DFT results

With transition-state theory on optB88-vdW//r²SCAN+rVV10, we obtain for the reaction [C4H9S]* + LaCp3 → C5H5* + [C4H9S]La(C5H5)2* (LaCp3 = tris(cyclopentadienyl)lanthanum) at a full inhibitor layer of butanethiol (bound by BuSH + OH* → C4H9S* + H2O; 3.3 per nm²) on non-crystalline HfO2 with 6.7 surface OH groups per square nanometer (lateral cell area 1.19 nm², under 10 Pa of gas) (remark: not checked against measurements; an unconfirmed saddle; one patch of a glass that a learned potential made; with estimated vibrations) an Arrhenius activation energy Ea with the adsorbed state as initial state, T = 250 °C of 1.23 eV, a log10 of the surface reaction rate constant relative to the adsorbed state, k in s⁻¹, T = 250 °C of 1.2 and a log10 of the forward turnover frequency in s⁻¹ at 250 °C, neglecting the reverse reaction of -0.7.